r²SCAN gives the rocksalt columbium carbide(001) surface (space group #225) (9.0 Å thick film) a N(E) within ~0.2 eV of E$_F$ of 0.371 states/eV per atom.